DFT results

Calculations on SrRh2Zn [R-3m] with r2SCAN yield an interband ε2 (0.5 eV) of 48, an interband ε2 (0.75 eV) of 64, an interband ε2 (1 eV) of 30, an interband ε2 (1.25 eV) of 24, an interband ε2 (1.5 eV) of 17 and an interband ε2 (2 eV) of 11.